Simulation summary

When a surface Zn atom (bonded to 3 O, and to Cl of the adsorbate; 0.1 Å above the adsorbate-free surface's top heavy atom; one of 4 alike) beside the adsorbed product of the step HfCl3* → HfCl2* + Cl* (earlier: HfCl4 dissociates at its bond to Cl) on clean wurtzite ZnO(10-10) (surface coverage 0.75 nm⁻²) is calculated with PBEsol ΔSCF on r2SCAN+rVV10 geometries (remark: its lab check passed, but had no case like this; the product may have lower forms), the core-level Zn 2p3/2 binding-energy shift (relative to the substrate's own line) is 0.63 eV.